Computed values

Calculations on a Ga atom (bonded to 5 O at 1.88 to 2.16 Å) in In-Ga-Zn oxide (amorphous, 2:1:1 metal atomic ratio) (defect-free, quenched sample 8) with LAK on r2SCAN geometries (remark: such values missed their lab check; a learned potential made the glass) yield a gallium-71 quadrupolar coupling C_Q of 11.3 MHz.